Within DFT (PBEsol), the band of the symmetric stretch of H bonded to Ge and Si (one mode per cell) at the reacting site after the step Ge2H6(g) → Ge2H5* + H* (at neighbouring atoms of two dimers in one row (bare Si and bare Si)) on silicon (001) (clean, 2x1 reconstruction) (A_cell = 2.4 nm²) (remark: not checked against measurements; the product may have lower forms; rough, from few k-points) is found to have an IR band intensity per simulation cell (sum over both field directions parallel to the surface) of 80 km/mol.
Within rev-vdW-DF2, the band of the O-H stretch of hydrogen-bonded OH bonded to Si (the lower in wavenumber of 2 such; one mode per cell) at the reacting site before the step O-H* + Hf(NEtMe)4 → O-Hf(NEtMe)3* + HNEtMe on amorphous SiO2 with 4.1 OH/nm² (A_cell = 1.5 nm²) (remark: not checked against measurements; one small patch, and a learned potential made the glass) is found to have an absolute IR intensity A per cell (E-field perpendicular to the surface) of 0.0 km/mol.